AgCuAl2 (Pmm2), +4.5% uniaxial strain along [001], other dimensions held | PBE+D4 | density of states within about 0.2 eV of the Fermi level 0.268 states/eV per atom | mean Fermi velocity 8.280 10⁵ m/s | energy relative to the unstrained cell 12.14 meV/atom | uniaxial stress, positive in tension 5.363 GPa